{"compound": "(100)-oriented orthorhombic CoCuAl2 surface", "space_group": "Pmn2_1", "system": "4.1 Å slab", "method": "DFT-PBEsol", "density of states N(E) averaged over approximately E_F ± 0.2 eV [states/eV per atom]": 0.638}
{"compound": "Sn3V2O8", "space_group": "C2", "method": "rev-vdW-DF2", "min. optical phonon freq. at Γ (imag. as negative) [cm^-1]": 25.93}